According to optPBE-vdW, Y2FeAl4Ge2 (I4/mmm) has a mean density of states in a window of roughly ±0.2 eV centred on EF of 0.425 states/eV per atom.
At the r2SCAN level, Mg₃Hg₂STe₄ (R3m) (+1% uniaxial deformation along [11̄00]) shows an average volume per atom of 32.3 Å3/atom.